Calculated properties

We ran r²SCAN on Al substituting for Zr in amorphous Zr41Si11N48 (averaged over sites) (remark: not checked against measurements; a learned potential made the glass; sites were chosen for an easy hop of the host's atom) and found that its binding energy to a neighboring Zr vacancy (positive = attractive) is -0.33 eV, its migration energy for exchange with a neighbouring Zr vacancy is 1.19 eV and its vacancy-hop activation energy relative to Zr self-diffusion (migration barrier difference minus binding energy) is -0.46 eV.
We ran PBEsol on r2SCAN geometries on Rh on Zr's site in amorphous Ru50Zr50 (mean over sites) (remark: not checked against measurements; a learned potential made the glass; only 1 site gave a value; sites were chosen for an easy hop of the host's atom) and found that its binding energy to a neighboring Zr vacancy (positive = attractive) is -0.04 eV.
When Ru substituting for Zr in amorphous Zr41Si11N48 (averaged over sites) is calculated with RPBE on r2SCAN geometries (remark: not checked against measurements; a learned potential made the glass; some hops don't start from their lowest state; some hops differ from the host atom's; sites were chosen for an easy hop of the host's atom), the binding energy to a neighboring Zr vacancy (positive = attractive) is -0.44 eV.
When Mo substituting for Zr in amorphous Ru50Zr50 (averaged over sites) is calculated with RPBE on r2SCAN geometries (remark: not checked against measurements; a learned potential made the glass; only 1 site gave a value; sites were chosen for an easy hop of the host's atom), the binding energy to a neighboring Zr vacancy (positive = attractive) is -0.14 eV and the migration energy for exchange with a neighbouring Zr vacancy is 0.62 eV.
When Mo substituting for Zr in amorphous Zr41Si11N48 (averaged over sites) is calculated with RPBE on r2SCAN geometries (remark: not checked against measurements; a learned potential made the glass; sites were chosen for an easy hop of the host's atom), the binding energy to a neighboring Zr vacancy (positive = attractive) is -0.01 eV, the migration energy for exchange with a neighbouring Zr vacancy is 1.69 eV and the vacancy-hop activation energy relative to Zr self-diffusion (migration barrier difference minus binding energy) is -0.34 eV.
We ran PBEsol on r2SCAN geometries on W on Zr's site in amorphous Ru50Zr50 (mean over sites) (remark: not checked against measurements; a learned potential made the glass; only 1 site gave a value; sites were chosen for an easy hop of the host's atom) and found that its binding energy to a neighboring Zr vacancy (positive = attractive) is -0.13 eV and its migration energy for exchange with a neighbouring Zr vacancy is 0.69 eV.
We ran RPBE on r2SCAN geometries on Ir substituting for Zr in amorphous Zr41Si11N48 (averaged over sites) (remark: not checked against measurements; a learned potential made the glass; some hops don't start from their lowest state; some hops differ from the host atom's; only 2 sites gave a value; sites were chosen for an easy hop of the host's atom) and found that its binding energy to a neighboring Zr vacancy (positive = attractive) is 0.12 eV.
We ran PBEsol on r2SCAN geometries on Cu substituting for Zr in amorphous Ni50Zr50 (averaged over sites) (remark: not checked against measurements; a learned potential made the glass; only 1 site gave a value; sites were chosen for an easy hop of the host's atom) and found that its binding energy to a neighboring Zr vacancy (positive = attractive) is -0.22 eV and its migration energy for exchange with a neighbouring Zr vacancy is 0.40 eV.
When Al substituting for Zr in amorphous Ni50Zr50 (averaged over sites) is calculated with r²SCAN (remark: not checked against measurements; a learned potential made the glass; some hops differ from the host atom's; only 2 sites gave a value; sites were chosen for an easy hop of the host's atom), the binding energy to a neighboring Zr vacancy (positive = attractive) is -0.15 eV.